Q: What does DFT (r2SCAN) give for Al$_3$As$_4$Ga$_3$P$_2$ [P3m1, #156]?
A: The heat of formation is -0.56 eV atom⁻¹.